First-principles data

According to PBEsol on HSE06 geometries, a Si vacancy with added H (charge -1; 2.6 Å into the Si0.75Ge0.25 from the Si0.75Ge0.25/SiO2 interface at the channel's upper face; nearest its centre are H at 0.6 Å, Si at 2.0 Å and Si at 2.2 Å) in a stack of HfO$_2$/SiO$_2$/Si$_{0.75}$Ge$_{0.25}$(001) (channel strained to Si) (remark: atoms' shifts narrowly missed their lab check; one small model of the interface; the alloy is an ordered stand-in) has a defect-induced Ge 2p BE shift in the initial-state approximation (one atom, 4.2 Å from the defect center) of -0.33 eV, a defect-induced O 1s BE shift in the initial-state approximation (one atom, 4.2 Å from the defect center) of -0.06 eV, a defect-induced O 1s BE shift in the initial-state approximation (one atom, 4.3 Å from the defect center) of -0.13 eV, a defect-induced Si 2p BE shift in the initial-state approximation (one atom, 4.4 Å from the defect center) of -0.24 eV, a defect-induced O 1s BE shift in the initial-state approximation (one atom, 4.5 Å from the defect center) of -0.18 eV and a defect-induced Si 2p BE shift in the initial-state approximation (one atom, 4.5 Å from the defect center) of -0.38 eV.